Calculated properties

According to HSE06 ΔSCF on r²SCAN+rVV10 geometries, a surface Si atom (bonded to 3 Si, and to Br of the adsorbate; 1.9 Å below the adsorbate-free surface's top heavy atom) beside reacted HfBr4 (split into Br3ClHf (with Cl from the slab, with no bond to the surface) and Br (on Si)) on Si(100)-(2×1), with one Cl on each dimer atom (coverage 0.85 per nm²) (remark: its lab check passed, but had no case like this; other products may be lower) has a Si 2p3/2 core-electron binding energy (CEBE) from the adsorbate-free substrate's vacuum level on a scale anchored to one measured line of 105.86 eV and a ΔBE(Si 2p3/2) vs. the substrate peak of 0.79 eV.